Compound	Space group	Method	Result
K₂TlSbCl₆	R3, #146	r²SCAN shifted to the HSE06 gap + SOC	refractive index at long wavelengths 1.91; electronic permittivity 3.64; refractive index at 589 nm 2.01; birefringence at long wavelengths 0.027; birefringence at 589 nm 0.033; Abbe number 11
TbErGeBr2	P3m1	r²SCAN+rVV10 shifted to the HSE06 gap	refractive index at long wavelengths 3.41; electronic permittivity 11.6; refractive index at 589 nm 2.52; birefringence at long wavelengths 1.047; birefringence at 589 nm 0.708; onset of direct absorption at 1 per μm 0.89 eV